| crystal | system | functional | remark | result |
|---|---|---|---|---|
| amorphous InGaZnO4 (cooled at 270 K/ps) | O atom (neighbours Zn at 1.92 Å (which has 3 O), Zn at 1.95 Å (4 O), Zn at 2.05 Å (5 O), In at 2.16 Å (6 O); 2.74 Å from the defect) at interstitial H (charge -1; as H on metal; nearest metals Zn at 1.7 Å, In at 1.8 Å, Ga at 2.5 Å, Zn at 3.3 Å and Zn at 3.3 Å) | LAK on r²SCAN geometries | such values missed their lab check; a learned potential made the glass; usually not the lowest form at this charge; the sign means little, as η is near 1 | C_Q (e²qQ/h) of ¹⁷O 2.05 MHz; asymmetry ηQ of the quadrupole coupling tensor 0.92 |
| the gas-phase reaction MgBr2 → MgBr + Br | - | a collision-limit estimate on CCSD(T)//PBE0-D3(BJ) | not checked against measurements | log10 of the upper-bound first-order rate constant (s⁻¹) in the high-pressure limit at 200 °C -27.3; log10 of the upper-bound first-order rate constant (s⁻¹) in the high-pressure limit at 300 °C -19.6; log10 of the upper-bound first-order rate constant (s⁻¹) in the high-pressure limit at 400 °C -14.3 |
| OH-terminated a-WO3 (4.1 OH/nm²) as a model for tungsten native oxide | bis(ethylcyclopentadienyl)ruthenium adsorbed on a full inhibitor layer of trimethoxy(propyl)silane (bound by Si(nPr)(OMe)3 + H* → SiC5H13O2* + CH4O; 2.0 per nm²), less one molecule per cell,, 1.46 nm² supercell | transition-state theory on r²SCAN+rVV10 | not checked against measurements; one patch of a glass that a learned potential made; with estimated vibrations | activation energy for molecular desorption from the Arrhenius equation at 250 °C 0.92 eV; log10(ν_des / s⁻¹) for desorption of the intact molecule at 250 °C 18.2; log10(k_des/s⁻¹) for molecular desorption at 150 °C 7.2; log10(k_des/s⁻¹) for molecular desorption at 250 °C 9.3; log10(k_des/s⁻¹) for molecular desorption at 350 °C 10.8 |
| Si(SiH3)F2-SiH3 + H2O (F⁻-assisted aqueous Si–Si cleavage, Si cluster model) | 1 M etchant, 3 more waters treated explicitly, associative channel | PBE0-D3(BJ)/SMD//B3LYP-D4 | this method missed its lab check; in ωB97M-V/SMD it lies below a neighboring minimum, so is no barrier from that side | Gibbs free energy change at 25 °C from the isolated reactants to the third transition state (transfer of hydrogen) 38.0 kJ/mol |